TiTa2Nb2 [C2/m] by PET-OMAD-S (machine-learned potential) → formation enthalpy 0.02 eV atom⁻¹
SbRuO3 [R3c] by HSE06 (remark: doubtful: it relaxed to a cell whose proportions differ from the given one's by over 8%) → formation enthalpy -0.83 eV atom⁻¹